First-principles data

Crystal & Symmetry & Method & Shear modulus [GPa] & Young's modulus [GPa] \\
\hline
cobalt oxyhydroxide & Pmn2₁ & r2SCAN+U & 154.4 & 378 \\
Mg1 Ni1 Y1 & Cmcm & DFT (r2SCAN) & 29 & 75 \\
LaH3 & Fm-3m & DFT (r2SCAN) & 33 & 87 \\
Au2 Ga1 Mg1 & P6₃/mmc & DFT (r2SCAN) & 40 & 108 \\